cubic zirconium disulfide (space group No. 227) by MACE-MPA-0 (machine-learned potential) => cell volume per atom 24.3 A^3/atom
cubic AgTl2AlF6 (space group No. 225) by PBEsol => cell volume per atom 15.1 A^3/atom